First-principles data

According to RPBE, cubic silicon in Fd-3m ((001)[110] shear loading, all other σij = 0) has a true shear stress (at 21% shear strain) of 13.0 GPa, a true shear stress (at 24.5% shear strain) of 14.1 GPa, a true shear stress (at 26.8% shear strain) of 14.3 GPa, a true shear stress (at 28% shear strain) of 14.2 GPa, a true shear stress (at 29.8% shear strain) of 13.8 GPa and a true shear stress (at 31.5% shear strain) of 13.0 GPa.
At the r2SCAN level, the Cl-decorated Σ9 (114)[1-10] symmetric tilt grain boundary in bcc Mo (GB solute coverage = 1.19 atoms nm⁻²) (remark: this method missed its lab check) shows a segregation energy from its most stable site in bulk Mo (negative if bound) (most stable site) of -2.60 eV.
At the r2SCAN + spin-orbit coupling + Boltzmann transport with a constant mean free path level, L12 Pd3Sn in Pm-3m (cell and coordinates from the r²SCAN meta-GGA) (remark: the same calculation in r2SCAN missed its lab check) shows an ordinary weak-field Hall coefficient at 295 K (negative if electron-like) of 44.0 ×10⁻¹⁰ m³/C.
According to LDA, rock salt GaN with Mg on 8.33% of the cation sites and Hf on 8.33% of the cation sites (stress-free, one quasi-random Ga40Mg4Hf4N48 cell) (remark: the same calculation in r2SCAN+rVV10 missed its lab check) has an energy relative to the wurtzite phase of 603.2 meV per formula unit.
According to rev-vdW-DF2, Si3H8(ads) → SiH3SiH2SiH2(ads) + H(ads) on Si-terminated IrSi(011) (axes b < a < c) (remark: not checked against measurements; an adsorbate has partly split) has a reaction energy (each species adsorbed separately) of -2.12 eV.
According to ωB97X-D3(BJ), gaseous MoCl4(OEt) (name: tetrachloro(ethoxo)molybdenum) has a shortest Mo-Cl distance (center to ligand) of 2.244 Å, a longest Mo-Cl distance (center to ligand) of 2.316 Å, a Mo-O distance of 1.762 Å, a smallest Cl-Mo-Cl angle of 87 degrees, a largest Cl-Mo-Cl angle of 172 degrees and a smallest Cl-Mo-O angle of 91 degrees.
According to transition-state theory on ωB97M-V//r2SCAN+rVV10, the reaction O-H* + HfCp(NMe2)3 → O-Hf(C5H5)(NMe2)2* + HNMe2 (HfCp(NMe2)3 = (cyclopentadienyl)tris(dimethylamido)hafnium) at a full inhibitor layer of acetic acid (bound by AcOH + OH* → C2H3O2* + H2O; 6.7 per nm²), less one molecule per cell, on amorphous HfO2 with 6.7 OH per nm² (1.19 nm² cell, gas at 10 Pa) (remark: not checked against measurements; a surface atom is drawn up, over an unknown barrier; from a constrained structure, not a true saddle; one patch of a glass that a learned potential made; the top may be a constrained point on the way into the layer; with estimated vibrations) has a Arrhenius activation energy of the reaction from the adsorbed state (250 °C) of 2.54 eV, a log10 of the rate constant of the reaction from the adsorbed state in s⁻¹ (250 °C) of -16.3 and a log10 of the reaction probability per collision (250 °C) of -27.9.
According to rev-vdW-DF2, interstitial H in the subsurface of Al/Ir-terminated IrAl(110) (weakest-bound H at 9.8 atoms/nm² (5/cell), most stable subsurface site at depth ≤ 2.15 Å, others still adsorbed) has a vibrational frequency of H in the fixed host (lowest of three modes) of 973 cm⁻¹, a vibrational frequency of H in the fixed host (middle of three modes) of 1062 cm⁻¹ and a vibrational frequency of H in the fixed host (highest of three modes) of 1270 cm⁻¹.
At the r2SCAN level, titanium-doped ZrO2 in the polar Pca2_1 phase, Ti on 6.25% of cation sites (biaxially strained (-1%) (111) film, single Zr30Ti2O64 SQS, coherent polarization reversal through the tetragonal structure) (remark: the same calculation in r2SCAN+rVV10 missed its lab check; real films switch at far lower fields) shows an intrinsic coercive field from the path's steepest slope (forward) of 8.4 MV/cm and an intrinsic coercive field from the path's steepest slope (backward) of 8.7 MV/cm.
At the rev-vdW-DF2 level, SiH3CH3* dissociation into CH3* and SiH3* on the Ni/Si-terminated NiSi(111) surface (remark: this method missed its lab check) shows an activation barrier from the adsorbed reactant of 1.31 eV and an energy of the transition state relative to the gas-phase reactant of 0.93 eV.
According to HSE06 ΔSCF on r2SCAN+rVV10 geometries, a Cl atom (in Cl3Hf; bonded to Hf, and to Ti of the surface; one of 2 alike) of the adsorbed product of the step HfCl4 → HfCl3* + Cl* on bare (110)-oriented surface of rutile-structured TiO2 (adsorption density 0.87 nm⁻²) (remark: not checked against measurements; the product may have lower forms) has a core-level Cl 2p3/2 binding-energy shift (relative to Cl bonded to Hf in gaseous HfCl4) of -1.71 eV.
According to r2SCAN, the Σ67 (337)[1-10] symmetric tilt grain boundary in rock-salt TiN has a radius of the largest interstitial hole, to the nearest nucleus of 2.00 Å.
At the transition-state theory on rev-vdW-DF2//r2SCAN+rVV10 level, an inhibitor layer of octylphosphonic acid (bound by OctPO3H2 → OctPO3H2*) on amorphous Al2O3 with 7.2 OH per nm² (1.11 nm² cell, 0.9 molecules per nm²) (remark: r2SCAN+rVV10 missed its lab check on layers' densities and losses; one patch of a glass that a learned potential made; some protons have moved; the slab has a lower form) shows a log10 of the rate constant of molecular desorption in s⁻¹ (150 °C) of -5.9, a log10 of the rate constant of molecular desorption in s⁻¹ (250 °C) of -0.4, a log10 of the rate constant of molecular desorption in s⁻¹ (350 °C) of 3.3 and a log10 of the rate constant of molecular desorption in s⁻¹ (450 °C) of 6.0.
According to PBE0-D3(BJ)//ωB97X-D3(BJ), the RuBr2(CO)3⁻ + CO⁺ ion-pair channel of gas-phase RuBr2(CO)4 under electron impact (remark: not checked against measurements) has a thermochemical threshold energy at 0 K of 12.38 eV.
At the TASK on r2SCAN geometries level, tetragonal SnO2 (P42/mnm) doped with 5.7×10²⁰ cm⁻³ Sb (2.08% of the Sn sites) (neutral dopants arranged periodically, fixed undoped r2SCAN cell, without spin-orbit interaction) (remark: the same calculation in HSE06 missed its lab check) shows a theoretical change in the band gap (undoped host with as many electrons in jellium) of -0.010 eV, a rise of the absorption edge (undoped host with as many electrons in jellium) of 0.949 eV, an optical effective mass (undoped host with as many electrons in jellium) of 0.357 m_e and a unscreened plasma energy (undoped host with as many electrons in jellium) of 1.49 eV.
According to rev-vdW-DF2, the elementary step SiHF3* + * → SiF3* + H* on Ir(211) (remark: not checked against measurements) has a reaction energy (each species adsorbed separately) of -1.83 eV.
At the RPBE//r2SCAN+rVV10 level, the reaction 1/2 O2(g) → O(surface) on initially bare Cu(110), after adsorbing 5.6 O per nm² (0.72 nm² cell) (remark: r2SCAN+rVV10 missed its lab check; a rebuilt layer, which a real surface needn't reach) shows a mean reaction energy (from zero up to this coverage) of -1.51 eV and a mean reaction energy (from 2.8 per nm² up to this coverage) of -1.60 eV.
According to HSE06, W_N in free-standing monolayer h-BN (remark: such values missed their lab check) has a transition level above valence band (+1/0) of 0.78 eV, a transition level relative to the vacuum level (+1/0) of -5.78 eV, a transition level above valence band (0/-1) of 4.04 eV and a transition level relative to the vacuum level (0/-1) of -2.53 eV.
According to r2SCAN+rVV10//rev-vdW-DF2, the reaction TaI2* + H* → TaI* + HI* on Al-terminated Al3Ta(110) (remark: the same calculation in rev-vdW-DF2 missed its lab check; no saddle, and the path may rise further) has an energy of the proposed path's top above the separately adsorbed reactants of 2.06 eV.
According to r2SCAN on HSE06 geometries, a complex of a substitutional F impurity at the O site and a substitutional N impurity at the O site (F_O–N_O) in beta-gallium oxide (charge +1, spin 1/2, on the O site with 3 Ga at a mean 1.91 Å and the O site with 3 Ga at a mean 1.87 Å, about C1 symmetry, nucleus: Ga with 4 O at 1.83 to 1.89 Å, 3.41 Å from the atom with the most spin) has a quadrupole coupling eQVzz/h of ⁶⁹Ga of 19.1 MHz and a net spin on the atom (in its Voronoi cell) of -0.001 electrons.
At the r2SCAN-D4//ωB97X-D3(BJ) level, the gas-phase dissociative ionization e⁻ + Zn(OMe)2 → Zn(OMe) + OCH3⁺ (rearranged) + 2 e⁻ (remark: not checked against measurements) shows a thermochemical threshold energy at 0 K of 10.73 eV.
At the r2SCAN ΔSCF on r2SCAN+rVV10 geometries level, a surface O atom (bonded to Ga, and to C of the adsorbate; 0.2 Å below the adsorbate-free surface's top heavy atom) beside intact adsorbed CF2 on bare a-InGaZnO4 surface (adsorption density 0.86 nm⁻²) (remark: its lab check passed, but had no case like this; one small patch, and a learned potential made the glass; at best metastable, as a reacted form is lower; a bond of the surface opens) shows a core-level O 1s binding energy (from the vacuum level of the adsorbate-free surface, calibrated to one measured line) of 537.36 eV, a core-level O 1s binding-energy shift (relative to the substrate's own line) of 1.32 eV, an initial-state part of the O 1s shift (relative to the substrate's own line) of 0.24 eV and a final-state (screening) part of the O 1s shift (relative to the substrate's own line) of 1.08 eV.
At the r2SCAN on r2SCAN+rVV10 geometries level, one N2 molecule in bond-switching model of amorphous SiO2 at normal density (at the migration bottleneck of one glass model, inside a ring with 8 Si and 8 O members, centred 2.03 Å from the nearest atom before gas insertion, tightest contact 2.52 Å from guest N to host O) (remark: the same calculation in r2SCAN+rVV10 missed its lab check on average over such films; the glass is a bond-switching model; the top is approximate, as no saddle converged) shows a barrier to permeation (highest point of the easiest path through the glass, relative to the free gas) of 1.24 eV and a barrier to diffusion (highest point of the easiest path through the glass, relative to the lowest site) of 1.30 eV.
According to LDA, polar orthorhombic (Pca21) ZrO2 with Ba on 3.12% of the cation sites and compensating vacancies on 1.56% of the O sites (ε = +3% (biaxial), (001) film, Zr31BaO63 SQS supercell, uniform P reversal, spacer and polar layers trading places) (remark: not checked against measurements) has an energy of the reversed state relative to the start, with the dopants left in place of 16.6 meV per formula unit and a spontaneous polarization (half the charge switched along c) of 41.3 μC/cm².